According to MACE-MPA-0 (machine-learned potential), Mn5HgTe6 (P3m1) has a lowest q = 0 optical phonon frequency ν<sub>opt</sub> (minus sign if imaginary) of 18.31 cm⁻¹. According to DFT (PBEsol), ZB InAs (ε<sub>biax</sub> = -3% in the (001) plane, all other strains zero) (remark: doubtful: the smearing may have much effect on the result) has a lowest q = 0 optical phonon frequency ν<sub>opt</sub> (minus sign if imaginary) of 225.1 cm⁻¹. At the DFT (PBE) level, CaCl2-type PtO<sub>2</sub> (-2.4% (001) biaxial strain) shows a lowest q = 0 optical phonon frequency ν<sub>opt</sub> (minus sign if imaginary) of 175.9 cm⁻¹. At the PET-MAD-S 1.6+D3(BJ) (machine-learned potential) level, Rb<sub>2</sub>CdF<sub>2</sub>Cl<sub>2</sub> (P4/mmm) shows a lowest q = 0 optical phonon frequency ν<sub>opt</sub> (minus sign if imaginary) of 52.23 cm⁻¹. According to PET-OMat-S (machine-learned potential), PdPtNi6 (P4/mmm) has a lowest q = 0 optical phonon frequency ν<sub>opt</sub> (minus sign if imaginary) of 107.4 cm⁻¹. According to DFT (PBE), CdPbAs<sub>2</sub> (P-4m2) (at 2 GPa) has a lowest q = 0 optical phonon frequency ν<sub>opt</sub> (minus sign if imaginary) of 28.77 cm⁻¹. At the PET-MAD-S 1.6+D3(BJ) (machine-learned potential) level, trigonal Te (P3<sub>2</sub>21) (-1.6% (0001) biaxial strain) shows a lowest q = 0 optical phonon frequency ν<sub>opt</sub> (minus sign if imaginary) of 83.02 cm⁻¹. According to CHGNet 0.3.0 (machine-learned potential), MnCoF4 (Cmmm) has a lowest q = 0 optical phonon frequency ν<sub>opt</sub> (minus sign if imaginary) of 52.97 cm⁻¹. According to PET-OMat-S (machine-learned potential), Mg2CdCo3O6 (P3m1) has a lowest q = 0 optical phonon frequency ν<sub>opt</sub> (minus sign if imaginary) of 68.12 cm⁻¹. At the MACE-MPA-0 (machine-learned potential) level, TiTaO<sub>4</sub> (P-4m2) shows a lowest q = 0 optical phonon frequency ν<sub>opt</sub> (minus sign if imaginary) of -136.4 cm⁻¹. According to DFT (PBEsol), ZrSiC2 (R3m) (+1.5% uniaxial strain along [0001]) has a lowest q = 0 optical phonon frequency ν<sub>opt</sub> (minus sign if imaginary) of 128.5 cm⁻¹. At the DFT (PBEsol) level, Tl<sub>3</sub>BrI<sub>2</sub> (P4/mmm) shows a lowest q = 0 optical phonon frequency ν<sub>opt</sub> (minus sign if imaginary) of 16.40 cm⁻¹ and an orientationally averaged electronic relative permittivity ε<sub>r</sub>,∞ of 7.424. At the PET-OMAD-S+D3(BJ) (machine-learned potential) level, CdI4Pb (P3m1, trigonal) (ε_biax = +1.2% in the (0001) plane) shows a lowest q = 0 optical phonon frequency ν<sub>opt</sub> (minus sign if imaginary) of 20.62 cm⁻¹. At the DFT (PBEsol) level, Zn3S2Se (I-4m2) (-1.5% biaxial strain in the (001) plane, other dimensions held) shows a lowest q = 0 optical phonon frequency ν<sub>opt</sub> (minus sign if imaginary) of 67.88 cm⁻¹. At the DFT (PBEsol) level, Heusler LuCu<sub>2</sub>In (Fm-3m) (at 10 GPa) shows a lowest q = 0 optical phonon frequency ν<sub>opt</sub> (minus sign if imaginary) of 152.1 cm⁻¹. At the SevenNet-l3i5 (machine-learned potential) level, ordered Sr<sub>0.5</sub>Ca<sub>0.5</sub>CuO<sub>2</sub> (P4/mmm) shows a lowest q = 0 optical phonon frequency ν<sub>opt</sub> (minus sign if imaginary) of 105.3 cm⁻¹.